Simulation summary

CeLa₂Tl₃S₆ [C2/m] was studied in r²SCAN+rVV10 shifted to the HSE06 gap, where its onset of direct absorption at 1 per μm equals 2.90 eV, its calculated onset above band gap equals 0.34 eV, its onset of direct absorption at 10 per μm equals 5.20 eV, its direct absorption at 589 nm equals 0.00 per μm and its efficiency of an ideal solar cell 0.5 μm thick by direct absorption equals 2.9 %.

AlYbO₃ [Pnma] was studied in r²SCAN shifted to the HSE06 gap, where its onset of direct absorption at 1 per μm equals 4.62 eV, its calculated onset above band gap equals 0.04 eV, its onset of direct absorption at 10 per μm equals 4.69 eV, its direct absorption at 589 nm equals 0.00 per μm and its efficiency of an ideal solar cell 0.5 μm thick by direct absorption equals 0.0 %.

Within r²SCAN+rVV10 shifted to the HSE06 gap, thiourea (CH₄N₂S) [Pnma] is found to have an onset of direct absorption at 1 per μm of 4.46 eV, a calculated onset above band gap of 0.03 eV, an onset of direct absorption at 10 per μm of 4.66 eV, a direct absorption at 589 nm of 0.00 per μm and an efficiency of an ideal solar cell 0.5 μm thick by direct absorption of 0.0 %.

Within r²SCAN shifted to the HSE06 gap, RbOCN [Ima2] is found to have an onset of direct absorption at 1 per μm of 6.88 eV, a calculated onset above band gap of 0.73 eV, an onset of direct absorption at 10 per μm of 7.87 eV, a direct absorption at 589 nm of 0.00 per μm and an efficiency of an ideal solar cell 0.5 μm thick by direct absorption of 0.0 %.

Within r²SCAN+U shifted to the HSE06 gap, Mn₃Na₂O₇ [P1̄] is found to have an onset of direct absorption at 1 per μm of 3.52 eV, a calculated onset above band gap of 0.08 eV, an onset of direct absorption at 10 per μm of 4.02 eV, a direct absorption at 589 nm of 0.00 per μm and an efficiency of an ideal solar cell 0.5 μm thick by direct absorption of 1.2 %.

Within r²SCAN shifted to the HSE06 gap, EuCaP₂O₇ [P1̄] is found to have an onset of direct absorption at 1 per μm of 3.73 eV, a calculated onset above band gap of 0.48 eV, an onset of direct absorption at 10 per μm of 9.77 eV, a direct absorption at 589 nm of 0.00 per μm and an efficiency of an ideal solar cell 0.5 μm thick by direct absorption of 0.8 %.

Within r²SCAN shifted to the HSE06 gap, GaLaO₃ [Imma] is found to have an onset of direct absorption at 1 per μm of 5.48 eV, a calculated onset above band gap of 0.28 eV, an onset of direct absorption at 10 per μm of 6.18 eV, a direct absorption at 589 nm of 0.00 per μm and an efficiency of an ideal solar cell 0.5 μm thick by direct absorption of 0.0 %.

Within r²SCAN shifted to the HSE06 gap, ordered Cs₀.₂₅Na₀.₅Li₀.₂₅F [Cmcm] is found to have an onset of direct absorption at 1 per μm of 8.32 eV, a calculated onset above band gap of 0.08 eV, an onset of direct absorption at 10 per μm of 8.98 eV, a direct absorption at 589 nm of 0.00 per μm and an efficiency of an ideal solar cell 0.5 μm thick by direct absorption of 0.0 %.

Within r²SCAN+rVV10 shifted to the HSE06 gap, C6H18Cl2N2O2Zn [P21] is found to have an onset of direct absorption at 1 per μm of 6.73 eV, a calculated onset above band gap of 0.17 eV, an onset of direct absorption at 10 per μm of 7.24 eV, a direct absorption at 589 nm of 0.00 per μm and an efficiency of an ideal solar cell 0.5 μm thick by direct absorption of 0.0 %.

Within r²SCAN shifted to the HSE06 gap+SOC, UPbO₄ [Pbcm] is found to have an onset of direct absorption at 1 per μm of 3.38 eV, a calculated onset above band gap of 0.55 eV, an onset of direct absorption at 10 per μm of 4.19 eV, a direct absorption at 589 nm of 0.00 per μm and an efficiency of an ideal solar cell 0.5 μm thick by direct absorption of 2.2 %.

Tl2HgThBr6 [R3] was studied in r²SCAN+rVV10 shifted to the HSE06 gap, where its onset of direct absorption at 1 per μm equals 4.13 eV, its calculated onset above band gap equals 0.11 eV, its onset of direct absorption at 10 per μm equals 4.23 eV, its direct absorption at 589 nm equals 0.00 per μm and its efficiency of an ideal solar cell 0.5 μm thick by direct absorption equals 0.0 %.

Within r²SCAN shifted to the HSE06 gap, Ba4CaTi5O15 [P4/mmm] is found to have an onset of direct absorption at 1 per μm of 3.41 eV, a calculated onset above band gap of 0.21 eV, an onset of direct absorption at 10 per μm of 3.85 eV, a direct absorption at 589 nm of 0.00 per μm and an efficiency of an ideal solar cell 0.5 μm thick by direct absorption of 1.5 %.

Within r²SCAN shifted to the HSE06 gap, PrNdNb2O8 [I-4] (remark: 4f levels left out) is found to have an onset of direct absorption at 1 per μm of 5.76 eV, a calculated onset above band gap of 0.09 eV, an onset of direct absorption at 10 per μm of 5.94 eV, a direct absorption at 589 nm of 0.00 per μm and an efficiency of an ideal solar cell 0.5 μm thick by direct absorption of 0.0 %.

NH₄CaBr₃ [P2₁] was studied in r²SCAN+rVV10 shifted to the HSE06 gap, where its onset of direct absorption at 1 per μm equals 5.73 eV, its calculated onset above band gap equals 0.07 eV, its onset of direct absorption at 10 per μm equals 6.51 eV, its direct absorption at 589 nm equals 0.00 per μm and its efficiency of an ideal solar cell 0.5 μm thick by direct absorption equals 0.0 %.

Within r²SCAN shifted to the HSE06 gap, VInMg₂N₄ [Pmn2₁] is found to have an onset of direct absorption at 1 per μm of 3.74 eV, a calculated onset above band gap of 0.22 eV, an onset of direct absorption at 10 per μm of 3.90 eV, a direct absorption at 589 nm of 0.00 per μm and an efficiency of an ideal solar cell 0.5 μm thick by direct absorption of 0.5 %.

IrYbSr₃O₆ [R3̄c] was studied in r²SCAN shifted to the HSE06 gap, where its onset of direct absorption at 1 per μm equals 2.95 eV, its calculated onset above band gap equals 0.02 eV, its onset of direct absorption at 10 per μm equals 3.19 eV, its direct absorption at 589 nm equals 0.00 per μm and its efficiency of an ideal solar cell 0.5 μm thick by direct absorption equals 5.2 %.